First-principles data

the gas-phase reaction TeH(OH) → Te + H2O by CCSD(T)//PBE0-D3(BJ) (remark: not checked against measurements; the products need a change of spin) -> Δ‡H at 298 K (one step) 165.4 kJ mol⁻¹
gas-phase reaction BH2(NiPr2) → BH2(NHiPr) + propene by CCSD(T)//PBE0-D3(BJ) (remark: not checked against measurements) -> Δ‡H at 298 K (one step) 351.7 kJ mol⁻¹
the gas-phase reaction BiH3 + H2O → BiH2(OH) + H2 by ωB97M-V//PBE0-D3(BJ) (remark: not checked against measurements; the barrier from the reactants' complex may be much higher) -> one-step enthalpic barrier at 298 K, measured from the isolated reactants 156.5 kJ mol⁻¹, one-step free-energy barrier at T = 298 K and p = 1 bar, measured from the isolated reactants 195 kJ mol⁻¹, one-step free-energy barrier at T = 500 K and p = 1 bar, measured from the isolated reactants 222 kJ mol⁻¹, one-step free-energy barrier at T = 700 K and p = 1 bar, measured from the isolated reactants 247 kJ mol⁻¹
gas-phase reaction HfCpCl3 + SiH3NHSiH3 → Hf(N(SiH3)2)CpCl2 + HCl, second reactant: a molecular model of an imide bridge; surface modeled: silicon nitride by PW6B95-D3(BJ)//ωB97X-D3(BJ) (remark: not checked against measurements) -> enthalpic barrier at 298 K from infinitely separated reactants along the singlet reaction path 62.8 kJ mol⁻¹
gas-phase reaction Ta(NtBu)(NEtMe)3 → Ta(NtBu)H(NEtMe)2 + MeN=CHMe by PBE0-D3(BJ) (remark: not checked against measurements) -> Δ‡H at 298 K (one step) 183.4 kJ mol⁻¹, Δ‡S (one step, 298 K, 1 bar) -10 J/(mol K)
gas-phase reaction SiH3Br → SiH2 + HBr by rev-vdW-DF2//ωB97M-V (remark: the same calculation in ωB97M-V missed its lab check on main-group barriers; the saddle lies below the separated products) -> one-step enthalpy of activation, 298 K 260.5 kJ mol⁻¹
gas-phase reaction HF + SiCl(OSiH3)3 → HCl + SiF(OSiH3)3, second reactant: a molecular model of a chloride; surface modeled: silica by ωB97M-V//ωB97X-D3(BJ) (remark: not checked against measurements) -> enthalpic barrier at 298 K from infinitely separated reactants along the singlet reaction path 103.2 kJ mol⁻¹
gas-phase reaction GaCl2(NEtMe) → GaCl2(NHMe) + C2H4 by r2SCAN-D4//PBE0-D3(BJ) (remark: not checked against measurements) -> Δ‡H at 298 K (one step) 272.5 kJ mol⁻¹
gas-phase abstraction reaction of SiCl4 with SiH3 to give SiCl3 and SiH3Cl by CCSD(T)//ωB97X-D3(BJ) (remark: the same calculation in ωB97M-V missed its lab check on activation energies) -> 298 K activation enthalpy for the doublet channel measured from the separated-reactant asymptote 78.8 kJ mol⁻¹
gas-phase reaction cyclo[C(CH3)(SiCl3)CHCHCHCH] → cyclo[C(CH2)CHCHCHCH] + SiHCl3 by r2SCAN-D4//PBE0-D3(BJ) (remark: the same calculation in ωB97M-V missed its lab check on main-group barriers) -> one-step enthalpy of activation, 298 K 311.0 kJ mol⁻¹
the gas-phase reaction TiEtCl3 → TiHCl3 + C2H4 by r2SCAN-D4//PBE0-D3(BJ) (remark: not checked against measurements; the saddle lies below the separated products) -> Δ‡H at 298 K (one step) 143.4 kJ mol⁻¹
gas-phase reaction SiHMe(OEt)2 + H2O → SiH(OH)(OEt)2 + CH4 by ωB97M-V//PBE0-D3(BJ) (remark: not checked against measurements; the barrier from the reactants' complex may be much higher) -> one-step enthalpic barrier at 298 K, measured from the isolated reactants 162.6 kJ mol⁻¹, one-step free-energy barrier at T = 298 K and p = 1 bar, measured from the isolated reactants 215 kJ mol⁻¹, one-step free-energy barrier at T = 500 K and p = 1 bar, measured from the isolated reactants 251 kJ mol⁻¹, one-step free-energy barrier at T = 700 K and p = 1 bar, measured from the isolated reactants 286 kJ mol⁻¹
gas-phase abstraction Co(tmeda)Cl2 + CH3 → Co(tmeda)Cl + CH3Cl, tmeda: tetramethylethylenediamine by r2SCAN-D4//ωB97X-D3(BJ) (remark: the same calculation in ωB97M-V missed its lab check on activation energies; the saddle lies below the separated products) -> 298 K activation enthalpy for the triplet channel measured from the separated-reactant asymptote 65.7 kJ mol⁻¹
the gas-phase reaction AlH2(OiPr) → AlH + iPrOH by ωB97M-V//PBE0-D3(BJ) (remark: not checked against measurements) -> Δ‡H at 298 K (one step) 295.7 kJ mol⁻¹, one-step Gibbs energy of the transition state relative to the reactants at 298 K and 1 bar 294 kJ mol⁻¹, one-step Gibbs energy of the transition state relative to the reactants at 500 K and 1 bar 293 kJ mol⁻¹, one-step Gibbs energy of the transition state relative to the reactants at 700 K and 1 bar 292 kJ mol⁻¹
the gas-phase reaction AsH2(iBu) → AsH + isobutane by r2SCAN-D4//PBE0-D3(BJ) (remark: not checked against measurements; the products need a change of spin) -> Δ‡H at 298 K (one step) 194.4 kJ mol⁻¹
gas-phase reaction Al(acac)I2 → Al(CH3)I2 + CH3C(O)CHCO, acac: acetylacetonate by optB88-vdW//PBE0-D3(BJ) (remark: the same calculation in ωB97M-V missed its lab check on main-group barriers; the saddle lies below the separated products; a bond opens before this saddle, over an unknown barrier) -> one-step enthalpy of activation, 298 K 258.0 kJ mol⁻¹